AgCu (space group R-3m), +0.75% uniaxial strain along [0001]; SCAN+rVV10; electronic DOS in a window of about ±0.2 eV centered on the Fermi energy 0.271 states/eV per atom; mean magnitude of the group velocity on the Fermi surface 12.82 10⁵ m/s; E$_{strained}$ − E$_{unstrained}$ 0.297 meV per atom; uniaxial stress σ (positive in tension) 1.560 GPa